formula	case	functional	remark	intrinsic switching field from the maximum slope of the energy path, forward [MV/cm]	E$_{c}$,int from the path's maximum slope, backward direction [MV/cm]
polar orthorhombic (Pca21) ZrO2 with Sc on 6.25% of the cation sites and compensating vacancies on 1.56% of the O sites	stress-free, one quasi-random Zr30Sc2O63 cell, uniform polarization reversal through the tetragonal structure	DFT-PBEsol	the same calculation in r2SCAN+rVV10 missed its lab check; real films switch at far lower fields	8.4	7.8